rev-vdW-DF2 gives an ordered monolayer of the phosphonic acid C11H23O3P (R-PO(OH)2 → RPO3H* + H*, R = undec-10-enyl, H* on a surface anion) on bare wurtzite ZnO(10-10) (3.98 molecules per nm², 2 per cell) (remark: this kind of calculation missed its lab check; a proton has passed between the heads, so the equation gives their average form) a monolayer thickness d between the uppermost atoms of the uncoated substrate and of the molecules, neglecting H of 13.0 Å.